First-principles data

| compound | system | method | remark | O–Mo bond length [Å] | O–Zr(surf) bond length [Å] | z coordinate relative to the highest non-hydrogen atom of the slab without adsorbate [Å] |
|---|---|---|---|---|---|---|
| hydroxylated monoclinic ZrO2(-111), with 4.5 bridging OH per nm² | O atom (in ClMoO2; bonded to Mo, and to Zr of the surface; one of 2 alike) of the adsorbed product of the step O-H* + MoO2Cl2 → O-MoO2Cl* + HCl, coverage 0.75 per nm² | r2SCAN+rVV10 | the product may have lower forms | 1.75 | 2.33 | 0.7 |